Simulation summary

A substitutional Ti impurity at the W site (TiW) (site 2 of 2) in ordered W0.5Mo0.5S1.5Se0.5 (P-6m2) (on 1 of 6 sublattice sites) was studied in HSE06+D3(BJ) (remark: doubtful: it includes the strain energy of another functional's geometry), where its ΔE_sub equals -0.5 eV. A substitutional Li impurity at the Co site (LiCo) in B2 CoAl (on 1 of 16 sublattice sites) was studied in BEEF-vdW, where its electronic density of states near the Fermi level (within about 0.4 eV) equals 0.475 states/eV per atom. A neutral vacancy on the K sublattice (VK) (3-fold site) in As2 K2 Pb1 Sn1 (P3m1) (calculated in a cell of 24 atoms) was studied in r²SCAN, where its mean radial displacement of the defect's first coordination shell (positive outward) equals 0.003 Å and its maximum atomic displacement in the host lattice equals 0.046 Å. Within PBEsol, Au2 Ba8 P1(110) (C2/m) (t_film = 15.9 Å) is found to have a γ_surf of 0.4 J/m².